Calculated properties

As3Cs4 (space group No. 63) was studied in r²SCAN+rVV10, where its formation energy equals -0.60 eV per atom. Within r²SCAN+rVV10, C10H4Ba2O9 (space group C2/c) is found to have a formation energy of -1.22 eV per atom. AlNaTe2 (space group No. 140) was studied in r²SCAN+rVV10 shifted to the HSE06 gap, where its calculated onset above band gap equals 0.97 eV, its onset of direct absorption at 10 per μm equals 3.38 eV, its direct absorption at 589 nm equals 0.00 per μm and its efficiency of an ideal solar cell 0.5 μm thick by direct absorption equals 3.6 %. AlCl12Fr4Sb (space group No. 123) was studied in r²SCAN+rVV10, where its mean Bader basin volume (Fr) equals 39.5 Å³, its mean Bader basin volume (Al) equals 4.3 Å³, its mean Bader basin volume (Sb) equals 12.2 Å³ and its mean Bader basin volume (Cl) equals 31.3 Å³.